Computed values

Within r2SCAN, the (1-10) surface of Ag18CoN6Se5O18 in P3 is found to have a surface energy of 0.49 J/m².
Within PBE0, BaAg7Au8F32 in I422 is found to have a density of 6.61 g/cm³ and an energy above competing phases of 41 meV/atom.
Within r2SCAN, CaBi4O9 in P2/c is found to have a density of 8.22 g/cm³, an energy above competing phases of 25 meV/atom and a cohesive energy of 4.01 eV/atom.
Within r2SCAN, GaTiSbO6 in P42nm is found to have a shear modulus of 113 GPa and a Young's modulus of 291 GPa.
Hg3TeS2 in Cc was studied in HSE06, where its calculated least direct gap equals 0.12 eV and its calculated band gap with spin-orbit coupling equals 0.00 eV.
Within r2SCAN+rVV10, Cd3O2S in Cc is found to have a volume of 18.5 Å³ per atom.
monoclinic HfO2 was studied in r2SCAN, where its static permittivity equals 17.7. Experiment gives it a static permittivity of 17 (monoclinic).
Ni7Pd5 in C2/m was studied in r2SCAN, where its elongation of the equilibrium shape equals 1, its flatness of the equilibrium shape equals 1.03, its share of the equilibrium shape on its main form of face equals 20 %, its mean surface energy of the equilibrium shape equals 1.713 J/m², its formation energy of a 5 nm particle equals 0.229 eV per atom and its sphericity of the equilibrium shape equals 0.94.
Within the study of a defect in DD-RSH-CAM (with r2SCAN+rVV10's lattice and size correction), interstitial S in C4O2S4 in P21/c is found to have a defect's acceptor level by DD-RSH-CAM, above the valence-band top of 3.36 eV and a defect's deepest level by DD-RSH-CAM, from the nearer band edge of 1.44 eV.
(NS2)7(NTeS)(AsF6)8 in Cm was studied in rev-vdW-DF2, where its net moment equals 0.00 μB per atom.
The (102) surface of chalcopyrite ZnSnAs2 in I-42d was studied in r2SCAN, where its surface energy equals 0.70 J/m².
MgHg15Be16Te32 in I-4 was studied in HSEsol, where its net moment equals 0.00 μB per atom.